Computed values

1. TaRhNiCu (I-4m2): WC density of states within about 0.2 eV of the Fermi level 0.461 states/eV per atom, mean Fermi velocity 4.639 10⁵ m/s
2. Mg2Hf2AsP3 (Pm), at 3 GPa: r2SCAN longest distance from Mg to its first shell of neighbours 2.683 Å, change in volume -3.018 %
3. YSI (Pmmn): optB88-vdW (remark: without LO-TO splitting) highest zone-center phonon 307 cm-1
4. MgAg2Al2 (C2/m), +1.2% biaxial strain in the (001) plane: EAM (force field) (remark: doubtful: it relaxed to a cell whose proportions differ from the given one's by over 8%; without LO-TO splitting) highest zone-center phonon 238 cm-1
5. BSF (P2_1/m): rev-vdW-DF2 formation energy -1.50 eV/atom
6. Cu3Zn5 (Cmmm): r2SCAN+SOC volume 12.8 Å³/atom
7. ScIn2N3 (P-3m1), -1.5% biaxial strain in the (0001) plane: TASK calculated band gap 2.13 eV
8. Ru2IrAg (Pmmm): MACE-MPA-0 (machine-learned potential) lowest optical phonon at the zone centre (negative if imaginary) 91.10 cm⁻¹